Calculated properties

* thallium lutetium telluride TlLu2Te6 in I4/mmm, No. 139: vdW-DF-cx volume 30.2 Å³/atom